First-principles data

Calculations on Sn substituting for Al in H6AlO4I [C2/c] (1 in 4) with DFT (LDA) (remark: doubtful) yield a theoretical widest gap near the Fermi level of 2.918 eV.
When undoped ZrSiO4 (body-centred tetragonal, I41/amd) is measured, the band gap is 6.5 eV (approximate). Calculations on Be on the Si site (Be_Si) in ZrSiO4 (zirconium(IV) silicate) [#141] (1 of 8 replaced) with DFT-PBEsol yield a theoretical widest gap near the Fermi level of 4.421 eV and a theoretical gap between filled and empty levels of 0.000 eV.
Calculations on the (001) surface of Ru2Si [C2/m] (5.4 Å film) with DFT-HSE06 yield a work function of 4.52 eV.
With DFT-r2SCAN, we obtain for Pb on the Ca site (Pb_Ca) in CaInNSr [#63] (1 of 8 replaced) a substitution energy of 1.68 eV.
Calculations on Al3N2As [P63mc] with DFT-HSE06 yield a density of states within about 0.4 eV of the Fermi level of 0.065 states/eV per atom.
With DFT-r2SCAN, we obtain for a neutral vacant Sc site (Va_Sc) (site 2 of 2) in N6Sc3TaTi2 [#12] (supercell of 36 atoms) a mean outward shift of the defect site's first shell of neighbours of 0.085 Å and a largest shift of a host atom of 0.103 Å.
With HISS, we obtain for ClF2GeRb [#11] (remark: doubtful) a hole mass (harmonic mean over directions) of 1.113 m_e.
Calculations on AlAs [P42/mnm] with DFT-r2SCAN yield a lattice constant a of 6.893 Å and a lattice constant c of 4.032 Å.
Calculations on Al2NiW [#225] with DFT (LDA) yield a density of states within about 0.4 eV of the Fermi level of 0.820 states/eV per atom.
Calculations on a neutral Ni vacancy (4-fold site) in NiSiO3 [C2/c] (40-atom cell) with DFT-HSE06 (remark: doubtful: two programs disagree under PBEsol) yield a net spin moment of the cell of 16 μB.
With r²SCAN+D3(BJ), we obtain for a (100) slab of O3VZn [#62] (10.2 Å thick film) a density of states within about 0.2 eV of the Fermi level of 0.164 states/eV per atom, a spin polarisation near the Fermi level of 100 % and a largest spin moment on one atom of 1.155 μB.
With DFT-PBEsol, we obtain for AuBr5CuIRb2 [#42] a hole mass (harmonic mean over directions) of 0.244 m_e.
Calculations on AgScSeSrTe2 [#36] with r²SCANh yield a theoretical band gap of 1.27 eV.
With DFT-HSE06, we obtain for Zn on the Si site (Zn_Si) in α-cristobalite silicon(IV) oxide (1 of 8 replaced) a lattice constant a of 5.146 Å, a lattice constant c of 6.952 Å, a mean distance from the doped site to its 4 nearest neighbours of 1.887 Å and a change in volume per atom of 1.226 %.
With r²SCAN+D4, we obtain for a (100) slab of orthorhombic GaLuO3 (8.3 Å thick film) a surface energy of 1.73 J/m².
With DFT-HSE06, we obtain for a (100) slab of CoNiP2Sr [#119] (3.8 Å thick film) a net magnetic moment of 0.20 μB per atom.
Calculations on ordered AlAs0.5Sb0.5 [#26] with HLE16 yield a mean electron effective mass of 0.13 electron masses.
Calculations on the (0001) surface of Co2Pt3Ni [P-3m1] (6.4 Å film) with PBEsol+SOC yield a net magnetic moment of 0.94 μB per atom.
Calculations on the (110) surface of BaSc4Al5 [P4/mmm] (9.8 Å film) with DFT-HSE06 yield a work function of 3.02 eV.
Calculations on Cr2MnTi [#216] with AM05 yield a density of states within about 0.4 eV of the Fermi level of 0.727 states/eV per atom.
Calculations on Nb substituting for Sc in ScZrRuIr [F-43m] (1 in 8) with DFT-HSE06 yield a density of states within about 0.4 eV of the Fermi level of 0.412 states/eV per atom.
With optB88-vdW, we obtain for a (010) slab of F3InMn [#40] (13.5 Å thick film) (remark: not the ground state) an electron affinity of 2.73 eV.
With PBEsol+DMFT, we obtain for Al3Co2W3 [#189] a largest lasting moment of a d shell in the paramagnet of 0.155 μB, a largest instantaneous moment of a d shell of 1.460 μB and a mass enhancement of the quasiparticles of 1.124.
With DFT-HSE06, we obtain for BaCu2O3Sr [#2] a theoretical band gap of 3.42 eV.
With DFT-r2SCAN, we obtain for a neutral vacant O site (Va_O) (site 1 of 4) in Ba2O9Ti5 [#123] (32-atom supercell, referenced to the pure elements) a formation energy of 7.06 eV.
With DFT-HSE06, we obtain for Ba5Ga2SrZn6 [#1] (intermediate pair) (remark: doubtful: it includes the strain energy of another functional's geometry) an interaction energy of the pair (negative for attraction) of 0.067 eV.
Calculations on Cu2La5Pd [#69] with DFT-PBEsol yield a density of states within about 0.4 eV of the Fermi level of 1.256 states/eV per atom.
Calculations on a (010) slab of Al2GaPSb2 [#8] (6.3 Å thick film) with DFT-PBEsol yield an ionization potential of 5.06 eV.
Calculations on FHK2 [#166] with r²SCAN+D4 yield a hole mass (harmonic mean over directions) of 4.354 m_e.
With PET-OMat-S (machine-learned potential), we obtain for Sc3VRu4 [P4/mmm] a shear modulus (Hill average) of 66.32 GPa, a Young's modulus (Hill average) of 174.4 GPa, an elastic constant C11 of 290.1 GPa, an elastic constant C12 of 95.71 GPa, an elastic constant C13 of 97.78 GPa and an elastic constant C33 of 251.1 GPa.
Calculations on MgN8Sc6Sn [#111] with DFT-HSE06 yield a lattice constant a of 4.873 Å and a lattice constant c of 9.661 Å.
Calculations on a neutral vacant Se site (Va_Se) in RbSe2V [#70] (32-atom supercell, referenced to the pure elements) with DFT-PBEsol yield a formation energy of 3.48 eV.